First-principles data

[PET-OMat-S (machine-learned potential)] trigonal Ca2ClSb (P3m1): formation energy = -1.54 eV/atom
[PBE+D3(BJ)] hexagonal MoS4Ta (P-6m2): formation energy = -1.09 eV/atom
[SCAN] orthorhombic GeSi3Ti4 (Fmmm) (remark: doubtful: it includes the strain energy of another functional's geometry): formation energy = -0.52 eV/atom
[vdW-DF-cx] monoclinic GaP4Sc3 (Cm) (remark: doubtful: it includes the strain energy of another functional's geometry): formation energy = -0.74 eV/atom
[r2SCAN+D3(BJ)] trigonal Se5TeTi3 (P3m1): formation energy = -1.23 eV/atom
[r2SCAN+rVV10] HS (P41212): formation energy = -0.14 eV/atom
[PW91] orthorhombic As3In4P (I2_12_12_1) (remark: doubtful: it includes the strain energy of another functional's geometry): formation energy = -0.23 eV/atom
[r2SCAN] orthorhombic SrHfO3 (strontium hafnium oxide) (Cmcm) (remark: doubtful: it includes the strain energy of another functional's geometry): formation energy = -3.74 eV/atom; vs expt.: SrHfO3 (monoclinic): formation enthalpy -1827 kJ/mol
[r2SCAN] trigonal BGaP2 (P3m1): formation energy = -0.22 eV/atom
[PBE+D3(BJ)] monoclinic Au3RbS2 (C2/m) (remark: doubtful: it includes the strain energy of another functional's geometry): formation energy = -0.26 eV/atom
[MACE-MPA-0 (machine-learned potential)] tetragonal ScTa (P4/mmm): formation energy = 0.21 eV/atom
[r2SCAN] tetragonal CuLiS (P-42m): formation energy = -0.84 eV/atom
[PBE] tetragonal BaF6Rb2Zn (P4/mmm): formation energy = -2.84 eV/atom
[MACE-MPA-0 (machine-learned potential)] rhombohedral AlBrNNa (R3m) (remark: doubtful: it includes the strain energy of another functional's geometry): formation energy = -0.25 eV/atom
[PBEsol] orthorhombic dicobalt silicide, spins ferromagnetic (remark: doubtful: it includes the strain energy of another functional's geometry): formation energy = -0.52 eV/atom; vs expt.: Co2Si (Pnma): formation enthalpy -27.6 kcal/mol, or -0.399 eV/atom (298 K, listed as formation energy)
[PBEsol] trigonal Ge5Sn3 (P3m1): formation energy = 0.08 eV/atom
[rSCAN] rhombohedral C2Hf4N3Ti (R3m) (remark: doubtful: it includes the strain energy of another functional's geometry): formation energy = -1.69 eV/atom
[PBE] Mn3Cu3SbP2 (P-6) (remark: not the ground state): formation energy = -0.04 eV/atom
[SevenNet-0 (machine-learned potential)] rhombohedral CuF4Sc (R-3m): formation energy = -2.77 eV/atom
[BLYP] tetragonal CoFe4Pt5 (P4/mmm) (remark: doubtful: it includes the strain energy of another functional's geometry): formation energy = -0.12 eV/atom
[r2SCAN] rhombohedral Al3As3In2P2 (R3m): formation energy = -0.52 eV/atom
[PBE] orthorhombic S5TaV (Pmm2): formation energy = -0.63 eV/atom
[rev-vdW-DF2] tetragonal GeO2Zn (P4mm): formation energy = -1.14 eV/atom
[MACE-MPA-0 (machine-learned potential)] trigonal Al3La2O9Sc (P-3m1): formation energy = -3.30 eV/atom